crystal, case, functional, remark, result
bare SnO2(110) in the rutile structure, "ordered monolayer of the sulfonic acid C8H18O3S (R-SO3H → RSO3* + H*, R = octyl, H* on a surface anion), areal density 4.66 nm⁻², 2-molecule supercell", r²SCAN+rVV10 on rev-vdW-DF2 geometries, not checked against measurements; sensitive to the slab's thickness; not every molecule is bonded to the surface, monolayer formation energy per molecule from the uncoated substrate and the vapor (negative values favorable) -2.97 eV
bare NiAl(110), "ordered monolayer of the amine C18H39N (R-NH2 → RNH2*, R = octadecyl), 4.33 molecules per nm², 1 per cell", r²SCAN+rVV10 on rev-vdW-DF2 geometries, not checked against measurements, monolayer formation energy per molecule from the uncoated substrate and the vapor (negative values favorable) -2.27 eV; bare-surface work function Φ0 4.90 eV
bare hexagonal La2O3(0001), "ordered monolayer of the carboxylic acid C19H38O2 (R-COOH → RCOO* + H*, R = octadecyl, H* on a surface anion), 4.99 molecules per nm², 2 per cell", rev-vdW-DF2, not checked against measurements; includes a rearrangement of the surface, monolayer formation energy per molecule from the uncoated substrate and the vapor (negative values favorable) -2.83 eV; area-normalized reaction energy with respect to the uncoated substrate and the vapor (negative values favorable) -14.1 eV/nm²
unfunctionalized AlN(10-10), "ordered monolayer of the amine C18H39N (R-NH2 → RNH2*, R = octadecyl), areal density 2.59 nm⁻², 2-molecule supercell", optB88-vdW on rev-vdW-DF2 geometries, "not checked against measurements; protons moved, so the layer isn't quite the equation's product", monolayer formation energy per molecule from the uncoated substrate and the vapor (negative values favorable) -4.56 eV
uncovered (10-10) surface of hexagonal wurtzite-type ZnO, "ordered monolayer of the amine C18H39N (R-NH2 → RNH2*, R = octadecyl), areal density 2.98 nm⁻², 1-molecule supercell", optB88-vdW on rev-vdW-DF2 geometries, not checked against measurements, monolayer formation energy per molecule from the uncoated substrate and the vapor (negative values favorable) -3.58 eV
pristine (1-102) face of the α polymorph of Al2O3, "ordered monolayer of the carboxylic acid C13H26O2 (R-COOH → RCOO* + H*, R = dodecyl, H* on a surface anion), areal density 4.11 nm⁻², 1-molecule supercell", BEEF-vdW on rev-vdW-DF2 geometries, not checked against measurements, monolayer formation energy per molecule from the uncoated substrate and the vapor (negative values favorable) -3.35 eV
bare Au(111), "ordered monolayer of the alcohol C10H5F17O (R-OH → RO* + ½ H2, R = 1H,1H,2H,2H-perfluorodecyl), 3.43 molecules per nm², 1 per cell", rev-vdW-DF2, not checked against measurements; without the herringbone reconstruction, monolayer formation energy per molecule from the uncoated substrate and the vapor (negative values favorable) 0.20 eV; area-normalized reaction energy with respect to the uncoated substrate and the vapor (negative values favorable) 0.7 eV/nm²; bare-surface work function Φ0 5.47 eV
(111) face of bare palladium, "ordered monolayer of the amine C10H6F17N (R-NH2 → RNH2*, R = 1H,1H,2H,2H-perfluorodecyl), areal density 3.81 nm⁻², 1-molecule supercell", rev-vdW-DF2, not checked against measurements; r2SCAN+rVV10's magnetism here may be an artefact, monolayer formation energy per molecule from the uncoated substrate and the vapor (negative values favorable) -1.59 eV; area-normalized reaction energy with respect to the uncoated substrate and the vapor (negative values favorable) -6.1 eV/nm²; bare-surface work function Φ0 5.59 eV
"bare tetragonal SrTiO3(001), TiO2-ended", "ordered monolayer of the amine C10H6F17N (R-NH2 → RNH2*, R = 1H,1H,2H,2H-perfluorodecyl), areal density 3.3 nm⁻², 1-molecule supercell", rev-vdW-DF2, not checked against measurements, monolayer formation energy per molecule from the uncoated substrate and the vapor (negative values favorable) -1.77 eV; area-normalized reaction energy with respect to the uncoated substrate and the vapor (negative values favorable) -5.8 eV/nm²
bare Cu(100), "ordered monolayer of the thiol C7H8S (R-SH → RS* + ½ H2, R = benzyl), 5.26 molecules per nm², 2 per cell", r²SCAN+rVV10 on rev-vdW-DF2 geometries, not checked against measurements; without the metal adatoms that real thiolates bind, monolayer formation energy per molecule from the uncoated substrate and the vapor (negative values favorable) -1.97 eV
unfunctionalized RuAl(110), "ordered monolayer of the phosphonic acid C6H2F5O3P (R-PO(OH)2 → RPO3H* + ½ H2, R = pentafluorophenyl), areal density 3.99 nm⁻², 2-molecule supercell", BEEF-vdW on rev-vdW-DF2 geometries, not checked against measurements; r2SCAN+rVV10's magnetism here may be an artefact, monolayer formation energy per molecule from the uncoated substrate and the vapor (negative values favorable) -1.94 eV; bare-surface work function Φ0 4.91 eV
(0001) face of bare cobalt, "ordered monolayer of the phosphonic acid C18H39O3P (R-PO(OH)2 → RPO3* + H2, R = octadecyl), areal density 3.17 nm⁻², 1-molecule supercell", BEEF-vdW on rev-vdW-DF2 geometries, not checked against measurements, monolayer formation energy per molecule from the uncoated substrate and the vapor (negative values favorable) -1.65 eV; bare-surface work function Φ0 5.14 eV
unfunctionalized GaN(10-10), "ordered monolayer of the thiol C4H10S (R-SH → RS* + H*, R = butyl, H* on a surface anion), areal density 2.43 nm⁻², 2-molecule supercell", r²SCAN+rVV10 on rev-vdW-DF2 geometries, not checked against measurements, monolayer formation energy per molecule from the uncoated substrate and the vapor (negative values favorable) -3.23 eV
bare Pt(111), "ordered monolayer of the sulfonic acid C8H18O3S (R-SO3H → RSO3* + ½ H2, R = octyl), 5 molecules per nm², 1 per cell", BEEF-vdW on rev-vdW-DF2 geometries, not checked against measurements; includes a rearrangement of the surface, monolayer formation energy per molecule from the uncoated substrate and the vapor (negative values favorable) -0.37 eV
bare TiO2(110) in the rutile structure, "ordered monolayer of the carboxylic acid C12H22O2 (R-COOH → RCOO* + H*, R = undec-10-enyl, H* on a surface anion), areal density 5.23 nm⁻², 2-molecule supercell", optB88-vdW on rev-vdW-DF2 geometries, "not checked against measurements; sensitive to the slab's thickness; not every molecule is bonded to the surface; protons moved, so the layer isn't quite the equation's product", monolayer formation energy per molecule from the uncoated substrate and the vapor (negative values favorable) -2.60 eV
(110) face of bare niobium, "ordered monolayer of the phosphonic acid C4H11O3P (R-PO(OH)2 → RPO3H* + ½ H2, R = butyl), areal density 4.34 nm⁻², 1-molecule supercell", r²SCAN+rVV10 on rev-vdW-DF2 geometries, not checked against measurements, monolayer formation energy per molecule from the uncoated substrate and the vapor (negative values favorable) -3.60 eV; bare-surface work function Φ0 4.68 eV
unfunctionalized TiN(100), "ordered monolayer of the sulfonic acid C18H38O3S (R-SO3H → RSO3* + ½ H2, R = octadecyl), areal density 4.48 nm⁻², 2-molecule supercell", r²SCAN+rVV10 on rev-vdW-DF2 geometries, not checked against measurements, monolayer formation energy per molecule from the uncoated substrate and the vapor (negative values favorable) -4.47 eV; bare-surface work function Φ0 2.78 eV
H-saturated diamond(111) with a single H bonded to each surface C atom, "ordered monolayer of the alkene C10H20 (C-H* + R-CH=CH2 → C-CH2CH2R*, R = octyl), areal density 3.65 nm⁻², 1-molecule supercell", BEEF-vdW on rev-vdW-DF2 geometries, not checked against measurements, monolayer formation energy per molecule from the uncoated substrate and the vapor (negative values favorable) -0.40 eV
(111) face of bare silver, "ordered monolayer of the carboxylic acid C8H8O2 (R-COOH → RCOO* + ½ H2, R = benzyl), areal density 3.47 nm⁻², 1-molecule supercell", r²SCAN+rVV10 on rev-vdW-DF2 geometries, not checked against measurements, monolayer formation energy per molecule from the uncoated substrate and the vapor (negative values favorable) -0.97 eV; bare-surface work function Φ0 4.57 eV
(111) face of bare aluminum, "ordered monolayer of the thiol C2H6S (R-SH → RS* + ½ H2, R = ethyl), areal density 4.84 nm⁻², 1-molecule supercell", r²SCAN+rVV10 on rev-vdW-DF2 geometries, not checked against measurements; a thicker slab binds a little more weakly, monolayer formation energy per molecule from the uncoated substrate and the vapor (negative values favorable) -1.22 eV
"pristine tetragonal W2N (001), isostructural with β-Mo2N", "ordered monolayer of the amine C8H19N (R-NH2 → RNH2*, R = octyl), areal density 5.46 nm⁻², 1-molecule supercell", r²SCAN+rVV10 on rev-vdW-DF2 geometries, "not checked against measurements; the uncoated surface has a lower, rebuilt form", monolayer formation energy per molecule from the uncoated substrate and the vapor (negative values favorable) -1.97 eV
(110) face of bare tantalum, "ordered monolayer of the carboxylic acid C7H6O2 (R-COOH → RCOO* + ½ H2, R = phenyl), areal density 4.35 nm⁻², 2-molecule supercell", BEEF-vdW on rev-vdW-DF2 geometries, "not checked against measurements; a carboxylate has bent over, and binds through its carbon too", monolayer formation energy per molecule from the uncoated substrate and the vapor (negative values favorable) -2.97 eV
(0001) face of bare ruthenium, "ordered monolayer of the carboxylic acid C12H22O2 (R-COOH → RCOO* + ½ H2, R = undec-10-enyl), areal density 5.29 nm⁻², 1-molecule supercell", rev-vdW-DF2, not checked against measurements, monolayer formation energy per molecule from the uncoated substrate and the vapor (negative values favorable) -2.07 eV; area-normalized reaction energy with respect to the uncoated substrate and the vapor (negative values favorable) -11.0 eV/nm²; bare-surface work function Φ0 5.35 eV
(111) face of bare iridium, "ordered monolayer of the phosphonic acid C10H6F17O3P (R-PO(OH)2 → RPO3H* + ½ H2, R = 1H,1H,2H,2H-perfluorodecyl), areal density 2.62 nm⁻², 1-molecule supercell", optB88-vdW on rev-vdW-DF2 geometries, not checked against measurements; a thicker slab probably binds a little more strongly, monolayer formation energy per molecule from the uncoated substrate and the vapor (negative values favorable) -2.19 eV
bare monoclinic ZrO2(001), "ordered monolayer of the carboxylic acid C7H6O2 (R-COOH → RCOO* + H*, R = phenyl, H* on a surface anion), 3.73 molecules per nm², 1 per cell", rev-vdW-DF2, not checked against measurements; the surface may rebuild to a lower form; includes a rearrangement of the surface, monolayer formation energy per molecule from the uncoated substrate and the vapor (negative values favorable) -2.55 eV; area-normalized reaction energy with respect to the uncoated substrate and the vapor (negative values favorable) -9.5 eV/nm²
"bare θ-TaN(0001), ending in Ta", "ordered monolayer of the amine C12H27N (R-NH2 → RNH2*, R = dodecyl), 4.48 molecules per nm², 1 per cell", optB88-vdW on rev-vdW-DF2 geometries, "not checked against measurements; the uncoated surface has a lower, rebuilt form", monolayer formation energy per molecule from the uncoated substrate and the vapor (negative values favorable) -2.45 eV
bare β-Ga2O3(010), "ordered monolayer of the phosphonic acid C18H39O3P (R-PO(OH)2 → RPO3H* + H*, R = octadecyl, H* on a surface anion), areal density 2.91 nm⁻², 2-molecule supercell", BEEF-vdW on rev-vdW-DF2 geometries, "not checked against measurements; the uncoated surface has a lower, rebuilt form; protons moved, so the layer isn't quite the equation's product; includes a rearrangement of the surface", monolayer formation energy per molecule from the uncoated substrate and the vapor (negative values favorable) -4.34 eV
Ge(111) surface whose outermost atoms are each bonded to one terminal H, "ordered monolayer of the alkene C6H12 (Ge-H* + R-CH=CH2 → Ge-CH2CH2R*, R = butyl), areal density 3.61 nm⁻², 1-molecule supercell", r²SCAN+rVV10 on rev-vdW-DF2 geometries, not checked against measurements, monolayer formation energy per molecule from the uncoated substrate and the vapor (negative values favorable) -1.69 eV
unfunctionalized MgO(100), "ordered monolayer of the amine C8H19N (R-NH2 → RNH2*, R = octyl), areal density 4.55 nm⁻², 2-molecule supercell", optB88-vdW on rev-vdW-DF2 geometries, not checked against measurements, monolayer formation energy per molecule from the uncoated substrate and the vapor (negative values favorable) -1.56 eV
"bare WC(0001), ending in W", "ordered monolayer of the carboxylic acid C7H6O2 (R-COOH → RCOO* + ½ H2, R = phenyl), areal density 4.55 nm⁻², 2-molecule supercell", r²SCAN+rVV10 on rev-vdW-DF2 geometries, not checked against measurements, monolayer formation energy per molecule from the uncoated substrate and the vapor (negative values favorable) -2.41 eV; bare-surface work function Φ0 5.15 eV
bare m-WO3(001) surface, "ordered monolayer of the thiol C11H25NS (R-SH → RS* + H*, R = 11-aminoundecyl, H* on a surface anion), areal density 1.84 nm⁻², 1-molecule supercell", BEEF-vdW on rev-vdW-DF2 geometries, "not checked against measurements; protons moved, so the layer isn't quite the equation's product", monolayer formation energy per molecule from the uncoated substrate and the vapor (negative values favorable) -1.27 eV
"Si(111), with one OH on each top Si atom", "ordered monolayer of the aminosilane C14H16F17NSi (O-H* + R-SiMe2(NMe2) → O-SiMe2R* + HNMe2, R = 1H,1H,2H,2H-perfluorodecyl), areal density 3.13 nm⁻², 2-molecule supercell", rev-vdW-DF2, not checked against measurements, monolayer formation energy per molecule from the uncoated substrate and the vapor (negative values favorable) -1.00 eV; area-normalized reaction energy with respect to the uncoated substrate and the vapor (negative values favorable) -3.1 eV/nm²